{"compound": "schafarzikite-type MgSb2O4", "method": "r²SCAN", "high-frequency dielectric constant": 4.20, "ionic contribution to the dielectric constant": 4.86, "optical refractive index": 2.05, "birefringence δ": 0.081, "normal-incidence reflectivity from ε∞": 0.119, "electronic polarizability [Å³ per formula unit]": 13.3}
{"compound": "Rb3Nb(O2)4", "space_group": "I-42m", "method": "r²SCAN", "remark": "signs depend on the cell's orientation", "frequency-doubling coefficient d14 [pm/V]": -0.80}
{"compound": "BaZnTiSe4", "space_group": "P4/nbm", "system": "temperature: 600 K", "method": "r2SCAN+rVV10", "a-axis κph within one 100 nm crystallite [W/(m·K)]": 0.65, "lattice thermal conductivity κL of an individual 100 nm crystallite along the b axis [W/(m·K)]": 0.65, "intragranular κ_lat along the c axis (grain size 100 nm) [W/(m·K)]": 1.1}
{"compound": "Rb3KNa2Bi2", "space_group": "P3m1", "method": "r2SCAN+rVV10", "root-mean-square displacement of bismuth along the c axis at 298 K [Å]": 0.152, "root-mean-square displacement of bismuth perpendicular to the c axis at 298 K [Å]": 0.136}